{"compound": "freestanding anatase (I41/amd) TiO2 (101) slab with 4 cation layers", "system": "2×1 cell, with 1 × (3 O replaced by 2 N) on each face per 39 Å² cell", "method": "r2SCAN+rVV10", "remark": "not checked against measurements; the k-mesh can miss a band edge", "depth of the bulk conduction band minimum below the mean vacuum level of the two faces [eV]": 4.24}
{"compound": "Ti(N(CH3)2)2Cl2 adsorbed on Si-terminated C54-TiSi2(111) precovered with 17.6 Ti per nm²", "system": "1.36 nm² cell", "method": "rev-vdW-DF2", "remark": "this method missed its lab check on clean surfaces; the program warned about an electronic state; an adsorbed state may be short-lived; it may split as it lands", "adsorption energy (negative values indicate binding) [eV]": -4.62, "change in E_ads with respect to the pristine surface (positive = less strongly bound) [eV]": -2.88}
{"compound": "hydroxylated (-111) surface of monoclinic HfO2 with 2.3 terminal and 2.3 bridging OH groups per nm²", "system": "Si atom (bonded to 2 H and 2 N, and to O of the surface) of intact adsorbed SiH2(NEt2)2, coverage 0.57 per nm²", "method": "r2SCAN+rVV10", "length of the shortest silicon–hydrogen bond [Å]": 1.47, "largest bonded Si–H distance [Å]": 1.50, "length of the shortest silicon–nitrogen bond [Å]": 1.93, "largest bonded Si–N distance [Å]": 1.98, "adsorbate–substrate bond distance d(Si–O) [Å]": 1.72, "height above the topmost non-hydrogen atom of the adsorbate-free surface [Å]": 0.7}
{"compound": "α-gallium sesquioxide", "system": "vanadium dopant on a Ga site", "method": "r2SCAN with HSE06 band edges", "remark": "this method missed its lab check on levels", "ZPL energy for electron capture by the +2 charge state [eV]": 2.38, "lattice relaxation energy for electron capture by the +2 charge state [eV]": 1.04, "⟨ħω⟩ (e⁻ capture, initial q = +2) [meV]": 77, "lower bound on the Huang–Rhys factor S for electron capture in charge state +2": 13.6, "classical CC-diagram barrier to nonradiative electron trapping by a defect of charge +2 [eV]": 0.43, "PL band width W(300 K) for electron capture by the +2 state [eV]": 0.70}